| formula | symmetry | system | theory | remark | result |
|---|---|---|---|---|---|
| Zr2Mo3Si4 | P21/c | (010) surface, 10.1 Å film | DFT-PBEsol | - | D(E) averaged from about 0.2 eV below to about 0.2 eV above E_F 0.600 states/eV per atom |
| ordered Hg0.5Zn0.5Te | P1, no. 1 | Cd at the Zn position (site 1 of 3), 1 in 6 | DFT-HSE06 | doubtful: it includes the strain energy of another functional's geometry | substitution energy E_sub 0.1 eV |
| Bi2O6S | C2/c, no. 15 | Se at the S position, 1 in 4 | optB86b-vdW | - | theoretical largest gap near E_F 2.692 eV; theoretical occupied-unoccupied gap 2.692 eV |
| Ag2Ba2S2Se | C2/m, no. 12 | - | DFT-PBEsol | - | cell volume per atom 27 Å3/atom |
| Al2Te3 | Cc | (010) surface, 6.3 Å film | DFT-PBEsol | - | E_vac − E_VBM 5.1 eV |
| NiP2Zr2 | P63/mmc, no. 194 | (10-10) facet, 6.5 Å film | DFT-r2SCAN | - | vacuum work function 3.8 eV |
| ordered Hf0.5Ti1.5Mn | P4/mmm, no. 123 | (101) facet, 8.6 Å film | PET-OMat-S (machine-learned potential) | - | surface energy 1.9 J/m2 |
| Cu3Ge2Sc3Si | P31m, no. 157 | Pt at the Cu position, 1 in 9 | DFT-r2SCAN | - | D(E) averaged from about 0.4 eV below to about 0.4 eV above E_F 0.272 states/eV per atom |